Calculated properties

When La3Cu4Ga2 in C2/m is calculated with r2SCAN, the absorptive part of the interband relative permittivity at 3 eV is 8.6 and the absorptive part of the interband relative permittivity at 5 eV is 7.3. We ran r2SCAN on La2Rh3ZnP4 in P-4m2 and found that its absorptive part of the interband relative permittivity at 0.5 eV is 41, its absorptive part of the interband relative permittivity at 0.75 eV is 25, its absorptive part of the interband relative permittivity at 1 eV is 24, its absorptive part of the interband relative permittivity at 1.25 eV is 21, its absorptive part of the interband relative permittivity at 1.5 eV is 16 and its absorptive part of the interband relative permittivity at 2 eV is 13. When Y5Ir4Sn in P4/mmm is calculated with r2SCAN, the absorptive part of the interband relative permittivity at 0.5 eV is 84, the absorptive part of the interband relative permittivity at 0.75 eV is 72, the absorptive part of the interband relative permittivity at 1 eV is 45, the absorptive part of the interband relative permittivity at 1.25 eV is 30, the absorptive part of the interband relative permittivity at 1.5 eV is 24 and the absorptive part of the interband relative permittivity at 2 eV is 11. When V2Ru in C2/m is calculated with r2SCAN, the absorptive part of the interband relative permittivity at 0.5 eV is 84, the absorptive part of the interband relative permittivity at 0.75 eV is 54, the absorptive part of the interband relative permittivity at 1 eV is 45, the absorptive part of the interband relative permittivity at 1.25 eV is 42, the absorptive part of the interband relative permittivity at 1.5 eV is 39 and the absorptive part of the interband relative permittivity at 2 eV is 31. When HfNb2C3 in P-3m1 is calculated with r2SCAN, the absorptive part of the interband relative permittivity at 0.5 eV is 36, the absorptive part of the interband relative permittivity at 0.75 eV is 55, the absorptive part of the interband relative permittivity at 1 eV is 26, the absorptive part of the interband relative permittivity at 1.25 eV is 19, the absorptive part of the interband relative permittivity at 1.5 eV is 12 and the absorptive part of the interband relative permittivity at 2 eV is 8.0. We ran r2SCAN on Y3Ni7Cu2 in R-3m and found that its absorptive part of the interband relative permittivity at 3 eV is 12 and its absorptive part of the interband relative permittivity at 5 eV is 7.4. When Ta3V8Sn in P3m1 is calculated with r2SCAN, the absorptive part of the interband relative permittivity at 3 eV is 21 and the absorptive part of the interband relative permittivity at 5 eV is 13. When Y2Hf2Sn2N in I4/mmm is calculated with r2SCAN, the absorptive part of the interband relative permittivity at 3 eV is 9.8 and the absorptive part of the interband relative permittivity at 5 eV is 8.1. We ran r2SCAN on Zr3Pd2Zn4 in Cccm and found that its absorptive part of the interband relative permittivity at 3 eV is 11 and its absorptive part of the interband relative permittivity at 5 eV is 8.5. When La2Ni2Zn3Al in Cm is calculated with r2SCAN, the absorptive part of the interband relative permittivity at 0.5 eV is 52, the absorptive part of the interband relative permittivity at 0.75 eV is 48, the absorptive part of the interband relative permittivity at 1 eV is 33, the absorptive part of the interband relative permittivity at 1.25 eV is 28, the absorptive part of the interband relative permittivity at 1.5 eV is 24 and the absorptive part of the interband relative permittivity at 2 eV is 24. When PrAgSn in P63mc is calculated with r2SCAN, the absorptive part of the interband relative permittivity at 0.5 eV is 2.4, the absorptive part of the interband relative permittivity at 0.75 eV is 17, the absorptive part of the interband relative permittivity at 1 eV is 19, the absorptive part of the interband relative permittivity at 1.25 eV is 17, the absorptive part of the interband relative permittivity at 1.5 eV is 20 and the absorptive part of the interband relative permittivity at 2 eV is 25. We ran r2SCAN on MgZrAu2Zn2 in P-3m1 and found that its absorptive part of the interband relative permittivity at 3 eV is 10 and its absorptive part of the interband relative permittivity at 5 eV is 8.1.